Computed values

crystal & space group & theory & result \\
\hline
Al3O6Rh & #146 & r²SCAN+rVV10 & E_f -2.73 eV/atom \\
F8IY & #2 & r²SCAN+rVV10 & crystal density 4.41 g/cc; E_hull (compound itself excluded from the hull) 30 meV atom⁻¹; cohesive energy 4.11 eV/atom \\
PbS2 (lead(IV) sulfide) & #164 & r²SCAN+rVV10 & crystal density 6.18 g/cc; E_hull (compound itself excluded from the hull) 359 meV atom⁻¹; cohesive energy 3.17 eV/atom \\
B20Ga3Ti13(010) slab & #47 & r2SCAN & work function Φ 4.04 eV \\